Computed values

We ran HSE on a (101̄4) slab of BaNb₂O₁₁P₂ (R3̄c) (outermost layer O, subsurface O, O and Nb, from the bulk band edges) and found that its ionization potential is 10.19 eV.
When the Zn-vacancy pair (ZnGa–VIn) in ZnGaInO₄ (P2/m) (compositionally ordered alloy) is calculated with HSE (remark: Zn_Ga–v_In(0) can rearrange into a lower defect; the host may rearrange around Zn_Ga–v_In(0); Zn_Ga–v_In can rearrange into a lower defect; the host may rearrange around v_In(0)), the binding energy of the complex (neutral pair from neutral constituents, positive = bound) is 0.70 eV.